First-principles data

Compound; Case; Theory; Remark; Overall reaction energy per atom removed [eV]
AlOF in amorphous form; reaction Al* + 3 F* + 2 HCOOH(g) → Al vacancy + AlF(HCOO)2(g) + 2 HF(g) at a top Al atom (originally bonded to 4 F and 2 O), in a rebuilt form of the surface, 1.39 nm² cell; r2SCAN+rVV10; "this method missed its lab check on which materials etch; one site of one small amorphous model"; 5.35
fluorinated α-Al2O3(0001), with 10.2 F per nm²; reaction Al* + 3 F* + 2 Si(CH3)3(OCH3)(g) → Al vacancy + AlF(OCH3)2(g) + 2 SiF(CH3)3(g) at a top Al atom (originally bonded to 3 F and 3 O), in a rebuilt form of the surface, 1.37 nm² cell; HSE06-D3(BJ)//r2SCAN+rVV10; "r2SCAN+rVV10 missed its lab check on which materials etch; the starting site has a lower form; the surface has many rebuilt forms, and lower ones may exist"; 4.47
F-terminated wurtzite ZnO(10-10) with 11.9 F/nm²; reaction Zn* + 2 F* + SiCl4(g) → Zn vacancy + ZnFCl(g) + SiFCl3(g) at a top Zn atom (originally bonded to 4 F and 1 O), 1.34 nm² cell; r2SCAN+rVV10; "this method missed its lab check on which materials etch; the surface is metastable, as it has a lower form"; 1.55
ZnF2 surface with (110) orientation; reaction Zn* + 2 F* + 2 HCl(g) → Zn vacancy + ZnCl2(g) + 2 HF(g) at a top Zn atom (originally bonded to 5 F), 1.65 nm² cell; r2SCAN+rVV10; this method missed its lab check on which materials etch; 2.72